## AlCo2Mn in Fm-3m, cubic
r2SCAN results
average volume per atom: 11.3 Å3/atom

## BiZrY in I4/mmm, tetragonal
PBEsol results
near-Fermi-level density of states (DOS, window half-width ≈ 0.4 eV): 0.902 states/eV per atom

## Pd3Zn2Al2 in R-3m
mTASK results
theoretical bandgap: 0.00 eV

## NaAg2BiBr6 in R3, neutral H interstitial, 30-atom cell, from the pure elements
r2SCAN results
formation energy: 1.91 eV

## Ni2SiO4 spinel, Cl_O defect, 1/16 substitution
HLE17 results
M_tot per cell: 15 μ_B
max. atomic spin moment m_s: 1.568 μ_B

## BaPbI, sheet
r2SCAN results
theoretical highest occupied to lowest unoccupied eigenvalue gap: 0.024 eV

## LuNaS2 in R-3m, rhombohedral
HSE06 results
theoretical bandgap: 3.32 eV

## Ta2Se3 in P21/m, monoclinic, (010) facet, film 10.1 angstroms in thickness
HSE06 results
electron affinity (EA): 4.30 eV

## CuPdZrMg in F-43m, cubic
HSE06 results
near-Fermi-level density of states (DOS, window half-width ≈ 0.4 eV): 0.571 states/eV per atom

## Pt3B in P6322, hexagonal, S_B defect, 1/6 substitution
r2SCAN results
remark: doubtful
substitution energy: 1.78 eV

## HfTi2N2 in Immm
BEEF-vdW results
remark: doubtful: it includes the strain energy of another functional's geometry
formation energy: -1.46 eV atom⁻¹

## Ga3Zr10Sb3 in P-62m, hexagonal, neutral v_Zr defect (8-fold site), simulation box of 32 atoms
r2SCAN results
near-Fermi-level density of states (DOS, window half-width ≈ 0.4 eV): 0.613 states/eV per atom